| crystal | space group | case | method | remark | result | measured |
|---|---|---|---|---|---|---|
| CaCl2 | - | ultrathin sheet, 2L, θ = 180°, Cl atop Cl | PBEsol+D3(BJ) | - | ionization energy 8.04 eV | - |
| Bi2Se3 | - | sheet, two layers, parallel, Se over Se | PBE+D4 | - | calculated band gap 0.69 eV | - |
| Lu2PBi | R-3m | - | DFT-PBEsol | - | ΔE_f -1.14 eV per atom | - |
| InAlAs2 | R3m | - | DFT-PBE | - | m_e* 0.03 m₀ | - |
| InGaSeTe | - | sheet | PBE+D3(BJ) | - | ΔE_f -0.32 eV per atom | - |
| CrPCl | - | ultrathin sheet, double layer, interlayer rotation 180°, P at the Cr top site | vdW-DF-C09 | - | net magnetization 0.67 μB/atom | - |
| NbWMo2C2Si2 | P3m1 | (2,2) superlattice | DFT-PBEsol | - | volume per atom 12.6 A^3/atom | - |
| PdPtAs4 | C2 | (2,2) superlattice | DFT-PBEsol | doubtful | relative permittivity ε_r (electronic contribution, averaged over directions) 26.45; directionally averaged long-wavelength refractive index 5.143 | - |
| KLiTaNbO6 | R3 | (1,1) superlattice | r2SCAN+D3(BJ)-ATM | doubtful: the result may have an error that comes from the set-up or the analysis | m_e* 1.01 m₀ | - |
| Hf2N2IBr | - | ultrathin sheet, parallel-stacked bilayer, I on top of Hf | AM05 | doubtful | conduction band minimum below the vacuum level 4.82 eV | - |
| 3C-GaP | - | - | GLLB-SC | doubtful | m_e* 0.32 m₀ | electron mass 0.25 m_e (n-type, cyclotron mass, B along [100], pulsed-field cyclotron resonance) |
| MoSe2 | - | ultrathin sheet, bilayer, 0° twist, Se atop Se | HSE06@PBE | - | calculated band gap 1.80 eV | - |
| TiSe2 | - | ultrathin sheet, parallel-stacked bilayer, Se on top of Ti | DFT-HSE06 | - | calculated band gap 1.06 eV | - |
| MoVS2TeSe | P3m1 | (1,1) superlattice | PBE+D3(BJ) | - | ΔE_f -0.73 eV per atom | - |
| Li2CuGe | F-43m | - | DFT-PBE | - | volume per atom 13.3 A^3/atom | - |
| InTe | - | sheet, two layers, parallel, Te over Te | PBE+D3(BJ) | - | conduction band minimum below the vacuum level 3.97 eV | - |
| Al3PSbAs | Pmm2 | (2,2) superlattice | PBE0@PBE | - | calculated band gap 2.16 eV | - |
| Ag2CoSn | Pm | - | DFT-PBEsol | - | net magnetization 0.35 μB/atom | - |
| HfTiCN | Pm | (2,2) superlattice | WC | - | density of states within about 0.4 eV of the Fermi energy 0.325 states/eV per atom | - |
| LiAgF | C2/m | (2,2) superlattice | AM05 | - | ΔE_f -1.58 eV per atom | - |
| HfTaN2 | P-6m2 | - | DFT-PBE | - | density of states within about 0.4 eV of the Fermi energy 0.339 states/eV per atom | - |
| SrNaInHg | P4/nmm | 1 + 1 superlattice | PET-OMat-S (machine-learned potential) | - | ΔE_f -0.31 eV per atom | - |
| Al2SeS | - | ultrathin sheet, bilayer, parallel stacking, Se above a hollow site | PBE+D3(BJ) | doubtful | conduction band minimum below the vacuum level 4.12 eV | - |
| ErThAu2 | Pmma | (1,1) superlattice | DFT-PBEsol | - | average bond length from Er to its 7 closest atoms 3.055 Å | - |